Calculations on Fe2Pt2Ni7 (C2/m) with r2SCAN meta-GGA yield an average distance between Fe and its 12 nearest neighbours of 2.512 angstrom.